* VTeSe (space group P2/m): HSEsol DOS within ~0.4 eV of E_F 0.246 states/eV per atom, degree of spin polarisation around E_F 49.21 %, maximum spin magnetic moment on a single atom 1.722 Bohr magnetons
* Ba2AgBr5 (space group C2/c), on the lattice of AgPb2Br5: MGGAC theoretical E_g 3.39 eV
* Al2AgO3Cl (space group Cm): HSE12 theoretical E_g 3.80 eV
* AlB2-type CaSi2: PBEsol+U lowest zone-centre optic mode frequency (negative when imaginary) 50.10 1/cm
* Mg6Ni3RhCo2 (space group Immm), +2% biaxial strain in the (001) plane, other dimensions held: DFT-PBEsol DOS within ~0.4 eV of E_F 0.991 states/eV per atom, E_strain 8.325 meV per atom, half-trace of the in-plane stress tensor (compression negative) 4.607 GPa
* Pb4S3Se (space group Pmmn), on the lattice of Hg4S3Se: DFT-PBEsol lowest zone-centre optic mode frequency (negative when imaginary) 20.04 1/cm
* In4PTe3 (space group Pm-3m): DFT-r2SCAN DOS within ~0.4 eV of E_F 0.317 states/eV per atom
* InGaPSb (space group Pmm2), +1.5% uniaxial strain along [100]: SCAN0 theoretical lowest direct band-gap energy E_dir 1.436 eV
* Mg3Ga2O6 (space group R3m): DFT-PBEsol heat of formation -2.30 eV atom⁻¹
* IrSrGe3 (space group I4mm), on the lattice of SrNiGe3: DFT (LDA) DOS within ~0.2 eV of E_F 0.311 states/eV per atom
* Ru3ScC (space group Pm-3m): DFT (LDA) DOS within ~0.2 eV of E_F 0.749 states/eV per atom
* IrRb4O4 (space group C2/m), on the lattice of Cs4IrO4: DFT-PBEsol lowest zone-centre optic mode frequency (negative when imaginary) 57.82 1/cm
* VCuO3 (space group Cmcm): DFT (LDA) mean atomic volume 13.3 Å3/atom
* Rb2GeF4Br2 (space group I4/mmm), +2.25% biaxial strain in the (100) plane, other dimensions held: PBEsol+D3(BJ) theoretical E_g 3.82 eV
* SnCdZnO3 (space group P-3m1): vdW-DF2 mean atomic volume 14.4 Å3/atom
* Hg2Sr2PAs (space group P-6m2): vdW-DF-C09 lowest zone-centre optic mode frequency (negative when imaginary) 38.27 1/cm
* SnCdCs2Cl6 (space group Fm-3m): BEEF-vdW Poisson's ratio from the Hill-averaged bulk and shear moduli 0.300, longitudinal sound velocity v_l (polycrystalline) 3.409 km s⁻¹, polycrystalline transverse sound velocity 1.823 km s⁻¹, elastic Debye temperature θ_D 187.4 K
* Zn5Se2S2Te (space group Imm2): PET-OMAD-S+D3(BJ) (machine-learned potential) heat of formation -0.63 eV atom⁻¹
* Ca2GeSe4 (space group Ama2): DFT-PBEsol lowest zone-centre optic mode frequency (negative when imaginary) 25.38 1/cm, mean high-frequency relative permittivity 7.175, orientationally averaged refractive index in the long-wavelength limit 2.679
* RbHS (space group Cmcm), at 6 GPa: DFT-r2SCAN density ρ 3.384 g/cm^3, average nearest-neighbor distance ⟨d_NN⟩ 1.810 angstrom, shortest bond length from Rb to its first coordination sphere 2.758 angstrom, maximum first-shell bond length around rubidium 3.393 angstrom, dilatation ΔV/V -25.36 %
* Ga2BaSe4 (space group Cccm): PET-OMat-S (machine-learned potential) maximum phonon frequency at Γ (simulation cell) 273.6 1/cm
* ZnHg3Se4 (space group I-42m): optB88-vdW heat of formation -0.26 eV atom⁻¹
* Al2ZnW (space group I-4m2): PET-OMat-S (machine-learned potential) mean atomic volume 14.9 Å3/atom
* SnMn3Sc2 (space group C2/m): DFT-r2SCAN lattice parameter a 8.094 angstrom, unit cell dimension b 4.675 angstrom, unit-cell parameter c 5.876 angstrom, density ρ 5.578 g/cm^3, average nearest-neighbor distance ⟨d_NN⟩ 2.865 angstrom, average distance d_avg from Mn to the 8 nearest atoms 2.888 angstrom